Q: What does GGA-PBEsol give for a (0001) slab of rhombohedral Mo6Ta in R-3m, #166 (12.7 Å film)?
A: The work function is 4.1 eV.

Q: What does HSE03 give for a (101)-oriented film of Zn3Au2Ni (about 9 Å thick (on the ordered crystal's own axes))?
A: The density of states within about 0.2 eV of the Fermi level is 0.268 states/eV per atom.

Q: What does LDA give for a (100) slab of tetragonal CoUAs2 in P4/nmm, #129 (7.8 Å film)?
A: The work function is 4.3 eV.

Task: estimate the LDA result for chalcopyrite ZnSiAs2.
Answer: calculated widest gap near the Fermi level 1.004 eV and calculated gap between filled and empty levels 1.004 eV
Measurements on it find a band gap of 1.74 eV.